DFT results

Within GW (G0W0 from r²SCAN), orthorhombic BeN2Si (start: r²SCAN) is found to have a calculated bandgap energy of 7.42 eV.